Relaxed structures from a DFT study of HN(CH3)2 adsorbed on Al-terminated D023-ZrAl3(110)

They can include metastable forms and reference structures, such as a clean host or a free molecule. Learned potentials proposed many of the starting structures, and made any amorphous part.

A slab (Al66C2H7NZr18), relaxed in rev-vdW-DF2 with the first 48 atoms held:
94
Lattice="12.1265 0 0 -0.2084 12.1247 0 0 0 25" pbc="T T F"
Al 6.063 0 6
Al 0.993 1.01 6
Al 8.05 2.021 6
Al 2.979 3.031 6
Al 10.036 4.042 6
Al 4.966 5.052 6
Al -0.104 6.062 6
Al 6.952 7.073 6
Al 1.882 8.083 6
Al 8.938 9.094 6
Al 3.869 10.104 6
Al 10.925 11.114 6
Al 3.529 0.505 7.417
Zr 10.662 1.439 7.417
Zr 5.437 2.602 7.417
Al 0.444 3.537 7.417
Al 7.502 4.546 7.417
Zr 2.508 5.481 7.417
Zr 9.41 6.644 7.417
Al 4.416 7.579 7.417
Al 11.474 8.588 7.417
Zr 6.481 9.523 7.417
Zr 1.256 10.685 7.417
Al 8.389 11.62 7.417
Al 6.063 0 8.834
Al 0.993 1.01 8.834
Al 8.05 2.021 8.834
Al 2.979 3.031 8.834
Al 10.036 4.042 8.834
Al 4.966 5.052 8.834
Al -0.104 6.062 8.834
Al 6.952 7.073 8.834
Al 1.882 8.083 8.834
Al 8.938 9.094 8.834
Al 3.869 10.104 8.834
Al 10.925 11.114 8.834
Zr 3.451 0.581 10.25
Al 10.584 1.516 10.25
Al 5.515 2.525 10.25
Zr 0.522 3.46 10.25
Zr 7.423 4.623 10.25
Al 2.43 5.558 10.25
Al 9.488 6.567 10.25
Zr 4.495 7.502 10.25
Zr 11.396 8.665 10.25
Al 6.403 9.599 10.25
Al 1.334 10.608 10.25
Zr 8.467 11.543 10.25
Al 8.047 2.027 11.586
Al 10.036 4.045 11.585
Al 12.021 6.064 11.586
Al 1.889 8.081 11.586
Al 3.872 10.105 11.586
Al 5.856 12.123 11.586
Al 1.011 1.029 11.721
Al 2.966 3.017 11.723
Al 4.977 5.063 11.719
Al 6.938 7.059 11.72
Al 8.949 9.105 11.709
Al 10.923 11.113 11.703
Zr 10.652 1.461 13.042
Zr 5.443 2.59 13.047
Zr 2.496 5.486 13.047
Zr 1.277 10.676 13.043
Zr 9.411 6.644 13.056
Zr 6.481 9.525 13.056
Al 3.469 0.565 13.412
Al 0.505 3.478 13.412
Al 7.437 4.602 13.397
Al 4.473 7.515 13.397
Al 11.391 8.667 13.443
Al 8.469 11.54 13.44
Al 8.047 2.019 14.233
Al 10.032 4.054 14.236
Al -0.105 6.068 14.231
Al 1.88 8.081 14.233
Al 3.88 10.1 14.236
Al 5.86 12.123 14.232
Al 1.01 1.027 14.543
Al 2.967 3.018 14.545
Al 4.972 5.058 14.532
Al 6.923 7.043 14.515
Al 10.96 11.15 14.479
Al 8.934 9.092 14.639
N 8.913 9.085 16.726
H 10.419 7.614 16.911
H 8.185 8.378 16.908
H 7.495 10.643 16.895
H 10.986 9.3 17.052
H 9.199 11.148 17.057
C 10.18 8.602 17.325
C 8.47 10.368 17.321
H 10.1 8.545 18.422
H 8.397 10.289 18.417

A slab (Al66C2H7NZr18), relaxed in rev-vdW-DF2 with the first 48 atoms held:
94
Lattice="12.1265 0 0 -0.2084 12.1247 0 0 0 25" pbc="T T F"
Al 6.063 0 6
Al 0.993 1.01 6
Al 8.05 2.021 6
Al 2.979 3.031 6
Al 10.036 4.042 6
Al 4.966 5.052 6
Al -0.104 6.062 6
Al 6.952 7.073 6
Al 1.882 8.083 6
Al 8.938 9.094 6
Al 3.869 10.104 6
Al 10.925 11.114 6
Al 3.529 0.505 7.417
Zr 10.662 1.439 7.417
Zr 5.437 2.602 7.417
Al 0.444 3.537 7.417
Al 7.502 4.546 7.417
Zr 2.508 5.481 7.417
Zr 9.41 6.644 7.417
Al 4.416 7.579 7.417
Al 11.474 8.588 7.417
Zr 6.481 9.523 7.417
Zr 1.256 10.685 7.417
Al 8.389 11.62 7.417
Al 6.063 0 8.834
Al 0.993 1.01 8.834
Al 8.05 2.021 8.834
Al 2.979 3.031 8.834
Al 10.036 4.042 8.834
Al 4.966 5.052 8.834
Al -0.104 6.062 8.834
Al 6.952 7.073 8.834
Al 1.882 8.083 8.834
Al 8.938 9.094 8.834
Al 3.869 10.104 8.834
Al 10.925 11.114 8.834
Zr 3.451 0.581 10.25
Al 10.584 1.516 10.25
Al 5.515 2.525 10.25
Zr 0.522 3.46 10.25
Zr 7.423 4.623 10.25
Al 2.43 5.558 10.25
Al 9.488 6.567 10.25
Zr 4.495 7.502 10.25
Zr 11.396 8.665 10.25
Al 6.403 9.599 10.25
Al 1.334 10.608 10.25
Zr 8.467 11.543 10.25
Al 8.053 2.022 11.586
Al 10.037 4.04 11.586
Al 12.02 6.069 11.586
Al 1.883 8.087 11.586
Al 3.867 10.105 11.586
Al 5.862 12.122 11.586
Al 1.004 1.022 11.71
Al 2.978 3.03 11.703
Al 4.984 5.071 11.721
Al 6.938 7.059 11.723
Al 8.95 9.105 11.719
Al 10.911 11.1 11.72
Zr 5.458 2.593 13.043
Zr 2.499 5.502 13.042
Zr 9.415 6.632 13.047
Zr 6.469 9.528 13.047
Zr 10.662 1.441 13.056
Zr 1.257 10.686 13.057
Al 3.446 0.584 13.443
Al 0.524 3.456 13.44
Al 7.441 4.606 13.412
Al 4.478 7.52 13.412
Al 11.41 8.643 13.397
Al 8.446 11.557 13.397
Al 8.062 2.017 14.236
Al 10.042 4.04 14.232
Al 12.02 6.06 14.234
Al 1.878 8.095 14.236
Al 3.867 10.11 14.232
Al 5.853 12.122 14.233
Al 3.015 3.067 14.479
Al 4.983 5.069 14.543
Al 6.94 7.06 14.545
Al 8.945 9.1 14.532
Al 10.896 11.085 14.515
Al 0.989 1.009 14.64
N 0.967 1.001 16.727
H 0.239 0.296 16.909
H 11.674 2.558 16.898
H 2.268 11.657 16.911
H 3.039 1.219 17.062
H 1.25 3.065 17.062
C 2.234 0.519 17.329
C 0.522 2.283 17.324
H 2.15 0.456 18.425
H 0.447 2.202 18.419

A slab (Al66C2H7NZr18), relaxed in rev-vdW-DF2 with the first 48 atoms held:
94
Lattice="12.1265 0 0 -0.2084 12.1247 0 0 0 25" pbc="T T F"
Al 6.063 0 6
Al 0.993 1.01 6
Al 8.05 2.021 6
Al 2.979 3.031 6
Al 10.036 4.042 6
Al 4.966 5.052 6
Al -0.104 6.062 6
Al 6.952 7.073 6
Al 1.882 8.083 6
Al 8.938 9.094 6
Al 3.869 10.104 6
Al 10.925 11.114 6
Al 3.529 0.505 7.417
Zr 10.662 1.439 7.417
Zr 5.437 2.602 7.417
Al 0.444 3.537 7.417
Al 7.502 4.546 7.417
Zr 2.508 5.481 7.417
Zr 9.41 6.644 7.417
Al 4.416 7.579 7.417
Al 11.474 8.588 7.417
Zr 6.481 9.523 7.417
Zr 1.256 10.685 7.417
Al 8.389 11.62 7.417
Al 6.063 0 8.834
Al 0.993 1.01 8.834
Al 8.05 2.021 8.834
Al 2.979 3.031 8.834
Al 10.036 4.042 8.834
Al 4.966 5.052 8.834
Al -0.104 6.062 8.834
Al 6.952 7.073 8.834
Al 1.882 8.083 8.834
Al 8.938 9.094 8.834
Al 3.869 10.104 8.834
Al 10.925 11.114 8.834
Zr 3.451 0.581 10.25
Al 10.584 1.516 10.25
Al 5.515 2.525 10.25
Zr 0.522 3.46 10.25
Zr 7.423 4.623 10.25
Al 2.43 5.558 10.25
Al 9.488 6.567 10.25
Zr 4.495 7.502 10.25
Zr 11.396 8.665 10.25
Al 6.403 9.599 10.25
Al 1.334 10.608 10.25
Zr 8.467 11.543 10.25
Al 6.063 0.002 11.586
Al 8.047 2.02 11.586
Al 10.03 4.044 11.585
Al -0.103 6.061 11.588
Al 1.881 8.08 11.585
Al 3.871 10.099 11.586
Al 0.995 1.012 11.704
Al 2.968 3.019 11.712
Al 4.979 5.065 11.716
Al 6.941 7.061 11.72
Al 8.952 9.108 11.723
Al 10.906 11.096 11.721
Zr 10.641 1.449 13.044
Zr 2.505 5.485 13.05
Zr 9.422 6.638 13.047
Zr 6.476 9.534 13.047
Zr 1.266 10.665 13.042
Zr 5.439 2.601 13.057
Al 3.441 0.598 13.45
Al 0.536 3.455 13.45
Al 7.45 4.607 13.395
Al 4.481 7.522 13.404
Al 11.415 8.645 13.409
Al 8.449 11.56 13.412
Al 6.054 0.001 14.232
Al 8.039 2.024 14.237
Al 10.04 4.046 14.232
Al -0.101 6.055 14.234
Al 1.887 8.073 14.235
Al 3.872 10.109 14.232
Al 0.952 0.966 14.484
Al 5 5.076 14.507
Al 6.947 7.064 14.534
Al 8.952 9.106 14.545
Al 10.907 11.093 14.542
Al 3.006 3.068 14.647
N 2.82 2.968 16.729
H 3.5 0.965 16.823
H 1.845 2.651 16.823
H 2.27 4.995 16.993
H 4.745 2.205 17.128
C 3.7 1.927 17.317
H 3.983 4.629 17.314
C 2.954 4.261 17.439
H 3.528 1.834 18.401
H 2.741 4.141 18.514

A slab (Al66C2H7NZr18), relaxed in rev-vdW-DF2 with the first 48 atoms held:
94
Lattice="12.1265 0 0 -0.2084 12.1247 0 0 0 25" pbc="T T F"
Al 6.063 0 6
Al 0.993 1.01 6
Al 8.05 2.021 6
Al 2.979 3.031 6
Al 10.036 4.042 6
Al 4.966 5.052 6
Al -0.104 6.062 6
Al 6.952 7.073 6
Al 1.882 8.083 6
Al 8.938 9.094 6
Al 3.869 10.104 6
Al 10.925 11.114 6
Al 3.529 0.505 7.417
Zr 10.662 1.439 7.417
Zr 5.437 2.602 7.417
Al 0.444 3.537 7.417
Al 7.502 4.546 7.417
Zr 2.508 5.481 7.417
Zr 9.41 6.644 7.417
Al 4.416 7.579 7.417
Al 11.474 8.588 7.417
Zr 6.481 9.523 7.417
Zr 1.256 10.685 7.417
Al 8.389 11.62 7.417
Al 6.063 0 8.834
Al 0.993 1.01 8.834
Al 8.05 2.021 8.834
Al 2.979 3.031 8.834
Al 10.036 4.042 8.834
Al 4.966 5.052 8.834
Al -0.104 6.062 8.834
Al 6.952 7.073 8.834
Al 1.882 8.083 8.834
Al 8.938 9.094 8.834
Al 3.869 10.104 8.834
Al 10.925 11.114 8.834
Zr 3.451 0.581 10.25
Al 10.584 1.516 10.25
Al 5.515 2.525 10.25
Zr 0.522 3.46 10.25
Zr 7.423 4.623 10.25
Al 2.43 5.558 10.25
Al 9.488 6.567 10.25
Zr 4.495 7.502 10.25
Zr 11.396 8.665 10.25
Al 6.403 9.599 10.25
Al 1.334 10.608 10.25
Zr 8.467 11.543 10.25
Al 6.064 -0.001 11.566
Al 8.05 2.022 11.621
Al 10.038 4.044 11.568
Al -0.102 6.065 11.584
Al 1.882 8.084 11.585
Al 3.867 10.103 11.585
Al 1.003 1.023 11.719
Al 2.969 3.018 11.719
Al 4.983 5.061 11.723
Al 6.939 7.057 11.723
Al 8.952 9.108 11.723
Al 10.907 11.104 11.726
Zr 10.655 1.456 13.048
Zr 2.506 5.489 13.048
Zr 9.418 6.642 13.047
Zr 6.472 9.525 13.046
Zr 1.258 10.678 13.049
Zr 5.444 2.585 13.051
Al 3.45 0.567 13.41
Al 0.522 3.475 13.405
Al 7.462 4.572 13.411
Al 4.483 7.512 13.417
Al 11.406 8.657 13.421
Al 8.433 11.586 13.396
Al 10.07 4.057 14.192
Al -0.098 6.07 14.231
Al 1.881 8.083 14.234
Al 3.863 10.097 14.232
Al 5.82 12.111 14.19
Al 8.036 1.998 14.392
Al 0.992 1.018 14.546
Al 2.979 3.023 14.545
Al 4.987 5.055 14.543
Al 6.948 7.052 14.547
Al 8.941 9.115 14.549
Al 10.902 11.116 14.552
N 8.277 1.955 16.478
H 9.302 2.055 16.527
H 8.221 11.974 16.637
H 8.01 4.047 16.691
H 6.825 0.532 17.041
H 6.565 3.057 17.021
C 7.911 0.68 17.135
C 7.654 3.117 17.156
H 8.179 0.699 18.204
H 7.895 3.122 18.231

A slab (Al66C2H7NZr18), relaxed in rev-vdW-DF2 with the first 48 atoms held:
94
Lattice="12.1265 0 0 -0.2084 12.1247 0 0 0 25" pbc="T T F"
Al 6.063 0 6
Al 0.993 1.01 6
Al 8.05 2.021 6
Al 2.979 3.031 6
Al 10.036 4.042 6
Al 4.966 5.052 6
Al -0.104 6.062 6
Al 6.952 7.073 6
Al 1.882 8.083 6
Al 8.938 9.094 6
Al 3.869 10.104 6
Al 10.925 11.114 6
Al 3.529 0.505 7.417
Zr 10.662 1.439 7.417
Zr 5.437 2.602 7.417
Al 0.444 3.537 7.417
Al 7.502 4.546 7.417
Zr 2.508 5.481 7.417
Zr 9.41 6.644 7.417
Al 4.416 7.579 7.417
Al 11.474 8.588 7.417
Zr 6.481 9.523 7.417
Zr 1.256 10.685 7.417
Al 8.389 11.62 7.417
Al 6.063 0 8.834
Al 0.993 1.01 8.834
Al 8.05 2.021 8.834
Al 2.979 3.031 8.834
Al 10.036 4.042 8.834
Al 4.966 5.052 8.834
Al -0.104 6.062 8.834
Al 6.952 7.073 8.834
Al 1.882 8.083 8.834
Al 8.938 9.094 8.834
Al 3.869 10.104 8.834
Al 10.925 11.114 8.834
Zr 3.451 0.581 10.25
Al 10.584 1.516 10.25
Al 5.515 2.525 10.25
Zr 0.522 3.46 10.25
Zr 7.423 4.623 10.25
Al 2.43 5.558 10.25
Al 9.488 6.567 10.25
Zr 4.495 7.502 10.25
Zr 11.396 8.665 10.25
Al 6.403 9.599 10.25
Al 1.334 10.608 10.25
Zr 8.467 11.543 10.25
Al 8.052 2.022 11.586
Al 10.036 4.04 11.586
Al 12.019 6.067 11.586
Al 1.883 8.086 11.585
Al 3.867 10.106 11.587
Al 5.861 12.122 11.585
Al 1.005 1.022 11.712
Al 2.978 3.029 11.705
Al 4.984 5.07 11.721
Al 6.938 7.059 11.723
Al 8.95 9.105 11.72
Al 10.911 11.101 11.716
Zr 5.457 2.592 13.044
Zr 2.498 5.502 13.042
Zr 9.415 6.632 13.047
Zr 6.469 9.528 13.047
Zr 1.259 10.681 13.049
Zr 10.66 1.441 13.057
Al 3.436 0.587 13.45
Al 7.442 4.606 13.412
Al 4.476 7.521 13.409
Al 11.409 8.644 13.404
Al 8.441 11.559 13.395
Al 0.531 3.444 13.451
Al 8.06 2.017 14.237
Al 10.044 4.04 14.232
Al 12.019 6.057 14.232
Al 1.877 8.094 14.235
Al 3.866 10.111 14.233
Al 5.85 12.121 14.232
Al 3.021 3.076 14.485
Al 4.984 5.074 14.542
Al 6.938 7.06 14.545
Al 8.944 9.102 14.534
Al 10.89 11.089 14.507
Al 0.967 0.973 14.647
N 1.15 1.07 16.729
H 2.114 1.418 16.825
H 0.407 3.05 16.834
H 1.559 11.187 16.984
H 11.327 1.769 17.128
C 0.237 2.08 17.321
H -0.166 11.493 17.303
C 0.85 11.894 17.433
H 0.402 2.171 18.406
H 1.057 12.016 18.508
